r2SCAN predicts that an Al_Cu center in B2 PdCu (1/16 substitution) has a density of states N(E) averaged over approximately EF ± 0.4 eV of 0.578 states/eV per atom.

HSE06 predicts that a scheelite-type CaMoO4(101) slab (4.7 Å thick) has an EA of 2.19 eV.

r2SCAN-L gives an Au_Pd center (site 2 of 3) in Ba2Pd4ZnAs3 in P-4m2 (1/16 substitution) (remark: doubtful: it includes the strain energy of another functional's geometry) a substitution energy of 0.43 eV.

HSE06 predicts that a (110) thin film of NbRuRhAl (thickness ≈ 8 Å) has a computed band-gap energy of 0.00 eV.

HSE06 gives a Pd3S2(10-11) slab in R32 (8.7 Å thick) an electron work function of 4.98 eV.

HSE06 predicts that a RuCo2Ni2(001) slab in C2/m (10.6 Å thick) has a total magnetic moment per atom of 1.45 μB per atom.

PBEsol predicts that ZrPt6Zn5 in Cmmm has a density of states N(E) averaged over approximately EF ± 0.4 eV of 0.256 states/eV per atom, an isotropic shear modulus μ (Hill approximation) of 72.70 GPa, a polycrystalline Young's modulus (Hill) of 194.5 GPa, a Poisson's ratio (Voigt–Reuss–Hill average) of 0.338, a vL (polycrystal) of 4.442 km/s and a vt (polycrystal) of 2.200 km/s.

HSE06 predicts that a LaY2RhPd2Sn3(010) slab in Amm2 (6.5 Å thick) has an electron work function of 3.20 eV.